DFT results

Compound, Space group, Case, experiment, Method, Result
rhombohedral Sc2Ir3Sn2, "R3m, #160", "neutral Sc_Sn (7-fold site), 28-atom cell", -, r²SCAN, density of states within about 0.4 eV of the Fermi level 0.418 states/eV per atom
Fe5Ge3, C2/c, -, "Fe5Ge3 (B8_2, P63/mmc): ordered moment = 2.4 μB (for Fe, 0 K, 2c site)", PBEsol, density of states within about 0.4 eV of the Fermi level 0.911 states/eV per atom; spin polarisation near the Fermi level -42.66 %; largest spin moment on one atom 1.961 μB
D03 Fe3Ge, -, "Co_Ge, 1 in 8", -, r²SCAN+rVV10, density of states within about 0.4 eV of the Fermi level 0.730 states/eV per atom; spin polarisation near the Fermi level -48.75 %; net spin moment of the cell 59.97 μB; largest spin moment on one atom 2.723 μB
tetragonal CrCuAl, "P4/nmm, #129", -, -, optB86b-vdW, density of states within about 0.4 eV of the Fermi level 0.470 states/eV per atom
tetragonal TiPt6In, "P4/mmm, #123", "neutral V_In, 32-atom cell", -, PBEsol, density of states within about 0.4 eV of the Fermi level 0.601 states/eV per atom
CsCl-type NiMn, -, "In_Mn, 1 in 16", -, r²SCAN, density of states within about 0.4 eV of the Fermi level 0.490 states/eV per atom; spin polarisation near the Fermi level -38.36 %; net spin moment of the cell 72.18 μB; largest spin moment on one atom 3.889 μB
MgPd7Sb2As2, C2/m, "Pb substituting for As, 1 in 8", -, HSE06, density of states within about 0.4 eV of the Fermi level 0.361 states/eV per atom
hexagonal La5Sb3Br, "P63/mcm, #193", "neutral V_Sb, 36-atom cell", -, v2-sregTM, density of states within about 0.4 eV of the Fermi level 0.850 states/eV per atom
L12-ordered CoPt3, -, "Nb_Co, 25% Nb", -, PBEsol, density of states within about 0.4 eV of the Fermi level 1.252 states/eV per atom; spin polarisation near the Fermi level -44.46 %; net spin moment of the cell 8.901 μB; largest spin moment on one atom 2.038 μB
NbRh2Pt, P4/mmm, -, -, optB86b-vdW, density of states within about 0.4 eV of the Fermi level 0.595 states/eV per atom
orthorhombic Pb4Si4Ge5C3, "Imm2, #44", -, -, LDA, density of states within about 0.4 eV of the Fermi level 0.315 states/eV per atom
cubic Ba4LaSn3O12, "Im-3m, #229", -, -, PBEsol, density of states within about 0.4 eV of the Fermi level 0.621 states/eV per atom